{"formula": "Si", "case": "interstitial N next to interstitial C, charge -1, Cs symmetry, local vibrational mode: the 2nd highest of 6", "xc": "r2SCAN", "fraction of the mode's kinetic energy localized on the defect's N atom": 0.74, "fraction of the mode's kinetic energy localized on the defect's C atom": 0.09, "fraction of the mode's kinetic energy on a Si atom 1.71 Å from the defect's N atom": 0.09, "fraction of the mode's kinetic energy on a Si atom 1.74 Å from the defect's N atom": 0.04, "fraction of the mode's kinetic energy on a Si atom 1.77 Å from the defect's N atom": 0.03, "tilt of the defect N atom's oscillation direction away from ⟨111⟩ [degrees]": 12}
{"formula": "InGaZnO4", "sg": "P2/m", "case": "N on O's site next to Si on Ga's site, Ga and Zn ordered in rows, charge +2, C1 symmetry, local vibrational mode: the 2nd highest of 3", "xc": "r2SCAN", "fraction of the mode's kinetic energy localized on the defect's Si atom": 0.40, "fraction of the mode's kinetic energy on one O atom 1.65 Å from the defect Si atom": 0.27, "fraction of the mode's kinetic energy on one O atom 1.66 Å from the defect Si atom": 0.23, "fraction of the mode's kinetic energy localized on the defect's N atom": 0.07}
{"formula": "GaN", "case": "interstitial H next to a Si dopant on a Ga site, charge 0, Cs symmetry, local vibrational mode: the 8th highest of 11, mostly of atoms other than the defect's H and Si, in a phonon gap", "xc": "r2SCAN", "fraction of the mode's kinetic energy on an N atom 1.82 Å from the defect's Si (larger fraction of 2 such atoms)": 0.44, "fraction of the mode's kinetic energy on one N atom 1.94 Å from the defect Si atom": 0.20, "proportion of the vibrational mode's kinetic energy carried by an N neighbour 1.82 Å away from the Si of the defect (lesser share of 2 such neighbours)": 0.14, "fraction of the mode's kinetic energy localized on the defect's Si atom": 0.05}
{"formula": "corundum (Al2O3)", "case": "C dopant on an Al site, charge +3, C1 but nearly C3 symmetry, local vibrational mode: the 2nd highest of 3", "xc": "r2SCAN", "fraction of the mode's kinetic energy localized on the defect's C atom": 0.75, "KE(O)/KE(mode) for O at 1.30 Å from defect C (maximum over 3 such atoms)": 0.14, "proportion of the vibrational mode's kinetic energy carried by an O neighbour 1.30 Å away from the C of the defect (2nd greatest share of 3 such neighbours)": 0.06, "fractional contribution to the mode's kinetic energy from the 3rd largest contributor of 3 oxygen atoms 1.30 Å from the defect's carbon": 0.03, "polar angle θ of the displacement relative to c (defect C) [degrees]": 88}
{"formula": "2H-MoS2", "sg": "P6_3/mmc, #194", "case": "S-site vacancy next to an O dopant on a S site, 2H polytype, at the measured lattice, charge 0, C3v symmetry, local vibrational mode: the highest of 2", "xc": "r2SCAN", "fraction of the mode's kinetic energy localized on the defect's O atom": 0.81, "kinetic energy fraction of the mode localised on the largest contributor of the 3 Mo neighbours at 2.04 Å from the defect O": 0.05, "kinetic energy fraction of the mode localized on the 2nd largest contributor of the 3 Mo neighbors at 2.04 Å from the defect O": 0.05, "mode KE fraction on one Mo at 2.04 Å from defect O (3rd highest of 3 values)": 0.05, "polar angle θ of the displacement relative to c (defect O) [degrees]": 0}
{"formula": "4H-SiC", "case": "interstitial O next to interstitial O, 4H polytype, charge 0, Cs symmetry, local vibrational mode: the 4th highest of 4, mainly a stretch of Si-O, in a phonon gap", "xc": "r2SCAN", "mode kinetic energy fraction on the defect O with the shorter nearest-neighbor O–C distance": 0.27, "mode kinetic energy fraction on the larger contributor of 2 nearby C atoms": 0.15, "modal KE fraction (nearby C, lower value of 2)": 0.14, "fraction of the mode's kinetic energy on a Si atom 1.74 Å from the defect's O atom": 0.13, "fraction of the mode's kinetic energy on a C atom 1.39 Å from the defect's O atom": 0.03, "vibration angle from the c-axis for the defect O atom that is closer to its nearest C neighbor [degrees]": 38}
{"formula": "monoclinic HfO2", "sg": "P21/c", "case": "Sc on Hf's site next to interstitial H, charge 0, C1 symmetry, local vibrational mode: the highest of 3, mainly a stretch of O-H", "xc": "r2SCAN", "fraction of the mode's kinetic energy localized on the defect's H atom": 0.94, "fraction of the mode's kinetic energy on one O atom 0.98 Å from the defect H atom": 0.06}
{"formula": "bixbyite In2O3", "case": "interstitial H next to a Si dopant on an In site, charge +2, C1 symmetry, local vibrational mode: the 4th highest of 7, mainly a stretch of O-Si", "xc": "r2SCAN", "fraction of the mode's kinetic energy on one O atom 1.67 Å from the defect Si atom": 0.58, "fraction of the mode's kinetic energy localized on the defect's Si atom": 0.36, "tilt of the defect Si atom's oscillation direction away from ⟨111⟩ [degrees]": 12}
{"formula": "alpha-quartz SiO2", "case": "O self-interstitial next to an O self-interstitial, charge -2, C1 symmetry, local vibrational mode: the only one found about its light atoms, shared by the defect's O and O, in a phonon gap", "xc": "r2SCAN", "remark": "further local modes may be missing", "fraction of the mode's kinetic energy on one of the two O atoms of the defect": 0.48, "fractional contribution to the mode's kinetic energy from the defect's other oxygen atom": 0.47, "vibration angle from the c-axis for one of the two defect O atoms [degrees]": 13}
{"formula": "ZrHfO4", "sg": "Pc, #7", "case": "interstitial H next to a Ta dopant on a Hf site, polar orthorhombic phase, Hf and Zr in alternate (001) planes, charge -2, C1 symmetry, local vibrational mode: the 2nd highest of 3", "xc": "r2SCAN", "fraction of the mode's kinetic energy localized on the defect's H atom": 0.96}
{"formula": "beta-Si3N4", "sg": "P63/m", "case": "B on Si's site next to Hf on Si's site, charge 0, C1 but nearly Cs symmetry, local vibrational mode: the 3rd highest of 3, mostly of atoms other than the defect's B, in a phonon gap", "xc": "r2SCAN", "remark": "may lie within the host's longitudinal optical band", "proportion of the vibrational mode's kinetic energy carried by an N neighbour 1.57 Å away from the B of the defect (lesser share of 2 such neighbours)": 0.03}